Simulation summary

Compound & Space group & Case & Method & Remark & Result \\
\hline
Y-Fe-Ni-Ga compound YFe$_2$NiGa$_4$ & R$\bar{3}$m & - & PBEsol & doubtful: two programs disagree under PBEsol & net spin moment 0.06 μB per atom \\
Al$_2$Cs$_2$Se$_3$S & Pm & - & PBEsol & - & density 3.381 g/cm^3; avg. NN distance r$_{NN}$ 2.636 Å; a-axis lattice constant 7.367 Å; lattice parameter b 6.009 Å; length of lattice vector c 7.426 Å; β (conventional cell) 118.4 ° \\
TaCo & P4/nmm & - & HSE06 & - & net spin moment 0.73 μB per atom \\
GeSnO$_4$ & C2 & - & LDA & - & calculated smallest valence-to-conduction band gap at the same k-point 2.451 eV \\
Fe-Co-Ni compound FeCo$_{15}$Ni$_4$ & P4/mmm & pressurized to 7.5 GPa & vdW-DF2 & - & net spin moment 1.46 μB per atom \\
SnInO$_4$ (tin indium oxide) & I$\bar{4}$m2 & -3.6% (110) biaxial strain & r2SCAN & - & a-axis lattice constant 4.094 Å; length of lattice vector c 10.09 Å; density 5.861 g/cm^3; avg. NN distance r$_{NN}$ 2.054 Å; distance from indium to the closest atom in its first coordination shell 2.107 Å; longest In–neighbour distance in the first coordination sphere 2.214 Å \\
Mn-Fe-Co-Ni compound MnFe$_4$Co$_4$Ni & P4mm & -3% [110] uniaxial strain & PBEsol & - & a-axis lattice constant 2.433 Å; length of lattice vector c 17.73 Å; density 9.071 g/cm^3; avg. NN distance r$_{NN}$ 2.417 Å; distance from nickel to the closest atom in its first coordination shell 2.433 Å; longest Ni–neighbour distance in the first coordination sphere 2.525 Å \\
Mg-Zn-La-In compound MgZnLa$_2$In$_2$ & Immm & - & r2SCAN+SOC & - & D(E) averaged from about 0.2 eV below to about 0.2 eV above E$_F$ 0.874 states/eV per atom \\